## interstitial H near the interface of amorphous Al2O3 on SnO(001), 0.0 Å into the SnO from interface 1, bonded to 1 O at charge +1, bonded to 1 Sn at charge -1
HISS results
remark: one site in one model; shallow levels aren't counted; its depth differs with its charge
stable charge state across the SnO band gap: 1 e